an α-In2Se3-type monolayer of In2Se3 at the transition state of uniform reversal with its dipole like the polar form's, the polar form is taken with its fourfold metal below and sixfold above, in an applied vertical field D/ε0, positive upward, atoms held fixed | LDA (remark: not checked against measurements) | energy relative to its polar form at 2 V/nm 33.47 meV per 5-atom cell
α-In2Se3-type monolayer of Ga2Se3 at the transition state of uniform reversal with its dipole like the polar form's, the polar form is taken with its fourfold metal below and sixfold above, in an applied vertical field D/ε0, positive upward, atoms held fixed | r²SCAN+rVV10 (remark: not checked against measurements) | energy relative to its polar form at 2 V/nm 32.24 meV per 5-atom cell
α-In2Se3-type monolayer of Ga2S3 at the transition state of uniform reversal with its dipole like the polar form's, the polar form is taken with its fourfold metal below and sixfold above, in an applied vertical field D/ε0, positive upward, atoms held fixed | PBEsol (remark: not checked against measurements) | energy relative to its polar form at 2 V/nm 101.71 meV per 5-atom cell